Calculated properties

ordered Mg0.25Hg0.75Te in P-4m2 was studied in PBEsol, where its volume equals 34.3 Å³ per atom.

Mg2Be2ZnTe5 in R3m (at 2 GPa) was studied in r2SCAN, where its volumetric strain equals -3.159 %.

Within r2SCAN, NaCuSe in P63/mmc is found to have a bulk modulus of 44 GPa.

Y8C2BiPb3 in Amm2 (under biaxial strain of +1.6% in the (001) plane) was studied in r²SCAN+rVV10, where its theoretical E_gap equals 0.00 eV.

Within HSE06, Pb3SnS4 in P-1 (C2/m-ordered, unlike-pair fraction 42%) is found to have a theoretical E_gap of 0.54 eV.

RuCuZn2 in P4/mmm was studied in LDA (remark: doubtful: it includes the strain energy of another functional's geometry), where its formation energy equals -0.15 eV per atom.

Within LDA, VMoWReSe8 in Pmm2 is found to have a theoretical E_gap of 0.00 eV.

Within HSE12s, MgAg6Al in P4/mmm is found to have a D(E) averaged from about 0.2 eV below to about 0.2 eV above EF of 0.273 states/eV per atom.

BaPtBiO6 in P-31m was studied in SevenNet-l3i5 (machine-learned potential), where its bulk modulus equals 78 GPa.

PbSn4S5 in R-3m (+2.4% strain along [0001], no Poisson relaxation) was studied in HSE06, where its theoretical E_gap equals 0.00 eV.

Within PBEsol, CdZn3S3Se in Amm2 is found to have a reciprocal of the direction-averaged inverse hole effective mass of 0.324 m₀.

Within DD-RSH-CAM, C4O2Se4 in P21/c (+1.5% biaxial strain in the (010) plane) is found to have a theoretical E_gap of 4.72 eV.

NaBrF6 in R-3m was studied in HSE06, where its ρ equals 2.842 g/cm³, its avg. NN distance rNN equals 2.008 Å, its unit-cell parameter a equals 5.394 Å and its c equals 15.09 Å.

YbNi2O4 in C2/m was studied in PBEsol, where its D(E) averaged from about 0.4 eV below to about 0.4 eV above EF equals 0.835 states/eV per atom.

FrMnBi in P4/nmm was studied in PBEsol, where its volume equals 35.0 Å³ per atom.

VMo2S4Te2 in P3m1 (on the lattice of WMo2S4Te2) was studied in HLE17, where its D(E) averaged from about 0.2 eV below to about 0.2 eV above EF equals 0.228 states/eV per atom, its spin polarization near EF equals 33.44 % and its largest atomic spin magnetic moment equals 1.604 μB.